DFT results

Crystal  Symmetry  Case  Method  Result
Sb4SeS3I4  No. 6  -  PBE+D3(BJ)  ΔHf -0.52 eV atom⁻¹
PbSi11  No. 156  -  DFT-PBEsol  length of lattice vector a 3.906 Å; unit-cell parameter c 19.34 Å
In4GaAs5  No. 44  -  DFT-PBEsol  ρ_calc 5.555 g/cm³; average distance from each atom to its closest neighbor 2.565 Å; length of lattice vector a 4.250 Å; lattice parameter b 21.23 Å; unit-cell parameter c 5.989 Å; mean interatomic distance between arsenic and its 4 nearest neighbouring atoms 2.600 Å
PdNiIn3  No. 156  (11-20) surface plane, film 4.4 angstroms in thickness  DFT-PBEsol  surface energy σ 1.02 J/m2